With r²SCAN, we obtain for Ba₂CaSnSe₂S₂ [P2/m, monoclinic] (remark: doubtful: the cell and its end members may not have kept one structure) a Ba₂CaSnSe₄–Ba₂CaSnS₄ mixing energy (P2/m endmembers as reference) of 15.50 meV atom⁻¹.